DFT results

Task: estimate the MS2 result for In4Al5Ga3P6As6 [P1] (remark: doubtful: it includes the strain energy of another functional's geometry).
Answer: energy of mixing from In2Ga4P3As3 and In2Al4P3As3 in the P1 structure 2.310 meV/atom